Simulation summary

Calculations on ZnBeSe2 (No. 115) with r2SCAN yield a formation energy from the elements of -0.9 eV/atom. With HSE06, we obtain for wolframite InNbO4 an a-axis lattice thermal conductivity at 300 K (BTE, HSE06) of 9.52 W/m-K, a κph,b (300 K, HSE06 BTE) of 6.38 W/m-K, a lattice thermal conductivity along the c axis at 300 K (BTE, HSE06) of 11.63 W/m-K, a Λ at κ_cum/κL = 0.5 (HSE06 phonon BTE, 300 K) of 35.2 nm, an isotropic average of κl at 300 K in the absence of isotopic disorder (HSE06 Boltzmann transport calculation) of 9.19 W/m-K and a fraction of the scattering of heat-carrying phonons arising from four-phonon (4ph) processes in an HSE06 Boltzmann transport calculation at 300 K of 4.3 %. With r2SCAN+rVV10, we obtain for the (001) surface plane of CuIn3Sb2Te2 (No. 115) an ionization energy of 5.4 eV. With HSE06, we obtain for Dy3BiO4Cl4 (No. 99) (remark: 4f levels left out) a calculated band-gap energy of 5.2 eV. With PBEsol, we obtain for the (11-21) surface of Zr5Te6 (P-3m1) a workfunction of 4.0 eV. With r2SCAN, we obtain for the (331) surface plane of alpha-Ca a workfunction of 2.9 eV. Experimentally, Ca (Fm-3m) has a work function of 2.8 eV (polycrystal, averaged literature data). Calculations on RuZn5 (Immm) with r2SCAN yield a formation energy from the elements of -0.1 eV/atom. With HSE06 (with r2SCAN's spin-orbit coupling added), we obtain for Cu2BeSiTe4 (No. 121) (gap: HSE06, wavelength: 589, thickness: 500) a calculated SOC-corrected band gap of 0.66 eV and a calculated difference between the minimum direct and fundamental band gaps including spin–orbit coupling of 0.23 eV.